Simulation summary

SiH4/Si(100)-(2×1)-Br (one Br bonded to each dimer atom), molecular adsorbate, areal density 0.85 nm⁻² | r2SCAN+rVV10 | d_min(Si_ads···Br_surf), nonbonded: 3.76 Å | largest change in d(Si–H) from the free to the adsorbed molecule: 0.002 Å